Q: What does SevenNet-0 (machine-learned potential) give for BaAu2GaGe [I-4m2] (-1.5% equibiaxial strain in (110))?
A: The average volume per atom is 23.8 Å^3/atom.